formula, space group, system, functional, remark, result
Nb2MnVPt4, Cmmm, -, DFT (r2SCAN), -, formation energy -0.65 eV/atom
L10 FeNi, -, +1.2% shear strain between [001] and [100], MACE-MPA-0 (machine-learned potential), without LO-TO splitting, ω_max(Γ) 251 1/cm
ordered In0.75Ga0.25Se, "R3m, No. 160", -, r²SCAN+D3(BJ)-ATM, -, calculated smallest valence-to-conduction band gap at the same k-point 0.803 eV
body-centered cubic tantalum metal, -, "+2.4% uniaxial strain along [111], other dimensions held", MS-PBEl, -, basal-plane ρλ 4.230 10⁻¹⁶ Ω m²; ρ0 × λ (∥ c) 4.150 10⁻¹⁶ Ω m²; strain energy per atom 8.552 meV atom⁻¹; applied uniaxial stress (σ > 0 for tension) 6.525 GPa
Li2Ga2Se3S, C2, -, HISS+SOC, -, me* 0.28 m_0
CdInSbTe, R3m, -, hybrid DFT (HSE06), -, calculated smallest valence-to-conduction band gap at the same k-point 0.720 eV
AlGa2N2As, "Cm, No. 8", on the lattice of Ga2AlN2P, DFT (PBEsol), -, lowest zone-center optical phonon frequency (negative if imaginary) 91.42 1/cm
Ba2FeSbO6, Fm-3m, -, hybrid DFT (HSE06), not the ground state; doubtful, direction-averaged hole mass mh (harmonic mean) 0.621 m_0